crystal  space group  case  method  energy of formation [eV]
GaBiO3  R3c  Vac_O (q = 0) defect, 30-site supercell, all Δμ = 0 relative to the elemental phases  r2SCAN+D3(BJ)  4.6